| Formula | Symmetry | Case | Method | Remark | V/N [Å³ per atom] |
|---|---|---|---|---|---|
| GaPOS3 | P1 | -2.4% uniaxial strain along [001] | r2SCAN | - | 20.8 |
| ZnInSn | P4/nmm | - | r2SCAN-L | - | 24.7 |
| InAl2GaAs2PSb | Pm, No. 6 | - | M06-SX | - | 24.8 |
| CuMoBa2N | P4/mmm, No. 123 | - | HSEsol | doubtful | 25.7 |